First-principles data

With transition-state theory on rev-vdW-DF2//r2SCAN+rVV10, we obtain for the reaction N-H* + Ti(C5Me5)(OMe)3 → N-Ti(C5Me5)(OMe)2* + MeOH (first ligand exchange) on β-Si$_3$N$_4$(0001) terminated with 6.0 NH$_2$ and 6.0 NH groups per nm² (computational cell spanning 1.50 nm^2) (remark: r2SCAN+rVV10 missed its lab check on barriers) a decadic logarithm of the unimolecular rate constant (s⁻¹) for reaction of the adsorbed complex at 100 °C of -6.0, a decadic logarithm of the unimolecular rate constant (s⁻¹) for reaction of the adsorbed complex at 200 °C of -2.3, a decadic logarithm of the unimolecular rate constant (s⁻¹) for reaction of the adsorbed complex at 300 °C of 0.1 and a decadic logarithm of the unimolecular rate constant (s⁻¹) for reaction of the adsorbed complex at 400 °C of 1.8.

Calculations on the reaction O-Sb(OEt)2* + H2O + H2O → O-Sb(OH)(OEt)* + EtOH + H2O (co-reactant's ligand exchange; following O-H* + Sb(OEt)3 → O-Sb(OEt)2* + EtOH; the grafted Sb is bonded to one O of the surface) on α-cristobalite SiO$_2$(101) terminated by 4.9 non-geminal single silanol groups per nm² (1.63 nm² simulation cell) with transition-state theory on ωB97M-V//r2SCAN+rVV10 (remark: r2SCAN+rVV10 missed its lab check on barriers; the products lie above the transition state) yield a log k (base 10, s⁻¹) referenced to the adsorbed state, T = 100 °C of 0.9, a log k (base 10, s⁻¹) referenced to the adsorbed state, T = 200 °C of 3.2, a log k (base 10, s⁻¹) referenced to the adsorbed state, T = 300 °C of 4.7 and a log k (base 10, s⁻¹) referenced to the adsorbed state, T = 400 °C of 5.7.

With transition-state theory on HSE06-D3(BJ)//r2SCAN+rVV10 with a ωB97M-V cluster correction, we obtain for the reaction CH3* + H* → CH4(g) (recombinative desorption) at the two atoms of one dimer (Ge-CH3 and Ge-H) on otherwise Cl-terminated Ge(001)-(2×1) (2.56 nm² simulation cell) (remark: r2SCAN+rVV10 missed its lab check on barriers) a log10 k (s⁻¹) for barrier crossing from the initial state of the path, 300 °C of -9.3, a log10 k (s⁻¹) for barrier crossing from the initial state of the path, 400 °C of -5.9 and a log10 k (s⁻¹) for barrier crossing from the initial state of the path, 500 °C of -3.3.